{"formula": "α-quartz SiO2(0001) with 9.7 geminal silanols per nm²", "case": "band of the bend of OH bonded to Si (the lower in wavenumber of 2 such; 3 modes per cell), 1.4 nm² cell", "xc": "r2SCAN+rVV10", "remark": "such values missed their lab check in r2SCAN+rVV10", "harmonic vibrational frequency of the band's lowest mode [cm^-1]": 1003, "upper end of the band's harmonic frequency range [cm^-1]": 1016}